Calculated properties

With HSE06 on r²SCAN geometries, we obtain for an In atom (bonded to 6 O; 3.33 Å from the defect) at an O vacancy with one H 2.9 Å away (charge -1; as H on metal; the missing O was bonded to 2 In, 1 Ga and 1 Zn; the metals nearest to the vacant site are Ga at 1.4 Å, In at 2.0 Å, In at 2.2 Å, Zn at 2.4 Å and Ga at 3.2 Å) in amorphous 3:1:1 indium-gallium-zinc oxide (remark: such values missed their lab check, which had only other elements; a learned potential made the glass; the structure isn't a minimum in HSE06; it may ionize in a larger cell; metals trap two of the electrons, and in HSE06 such forms are almost never as stable as charge +1) an indium-115 quadrupolar coupling C_Q of -158 MHz.
Calculations on an In atom (bonded to 5 O; to 4 O without the defect; 3.61 Å from the defect) at interstitial H (charge -1; as a hydroxyl; nearest metals In at 2.6 Å, In at 2.7 Å, In at 2.8 Å, In at 3.5 Å and In at 3.6 Å) in amorphous In2O3 with HSE06 on r²SCAN geometries (remark: such values missed their lab check, which had only other elements; a learned potential made the glass; the structure isn't a minimum in HSE06; it may ionize in a larger cell; metals trap two of the electrons, and in HSE06 such forms are almost never as stable as charge +1; includes a lasting rearrangement of the glass) yield an indium-115 quadrupolar coupling C_Q of -211 MHz.
With HSE06 on r²SCAN geometries, we obtain for an In atom (bonded to 6 O; 3.71 Å from the defect) at an O vacancy holding one H (charge -1; as H on metal; the missing O was bonded to 2 In and 1 Zn; nearest metals In at 1.4 Å, In at 2.0 Å, Zn at 3.1 Å, Zn at 3.2 Å and In at 3.7 Å) in a-InZnO (In:Zn = 2:1) (remark: such values missed their lab check, which had only other elements; a learned potential made the glass; metals trap two of the electrons, and in HSE06 such forms are almost never as stable as charge +1; includes a lasting rearrangement of the glass) an indium-115 quadrupolar coupling C_Q of 216 MHz.
Calculations on an In atom (bonded to 5 O at 2.11 to 2.19 Å) in amorphous In-Ga-Zn oxide (In:Ga:Zn = 5:1:6) (defect-free, quenched sample 5) with HSE06 on r²SCAN geometries (remark: such values missed their lab check, which had only other elements; a learned potential made the glass) yield an indium-115 quadrupolar coupling C_Q of 194 MHz.
Calculations on an In atom (neighbours O at 2.06, 2.11, 2.17 and 2.24 Å; H at 1.88 Å; nearest metal Ga at 3.22 Å; 1.88 Å from the defect) at an O vacancy holding two H (charge 0; as two H on metals; the missing O was bonded to 4 In; nearest metals In at 2.2 Å, In at 2.2 Å, In at 2.3 Å, In at 2.4 Å and Ga at 3.7 Å) in amorphous In-Ga oxide (In:Ga = 2:1) with HSE06 on r²SCAN geometries (remark: such values missed their lab check, which had only other elements; a learned potential made the glass) yield an indium-115 quadrupolar coupling C_Q of 149 MHz and a quadrupolar asymmetry parameter η_Q of 0.58.
Calculations on an In atom (bonded to 5 O; 2.68 Å from the defect) at interstitial H (charge -1; as a hydroxyl; nearest metals Zn at 2.5 Å, In at 2.7 Å, In at 2.9 Å, In at 2.9 Å and In at 3.1 Å) in a-InZnO (In:Zn = 5:1) with LAK on r²SCAN geometries (remark: such values missed their lab check, which had only other elements; a learned potential made the glass; it may ionize in a larger cell; metals trap two of the electrons, and in HSE06 such forms are almost never as stable as charge +1; includes a lasting rearrangement of the glass) yield an indium-115 quadrupolar coupling C_Q of 317 MHz.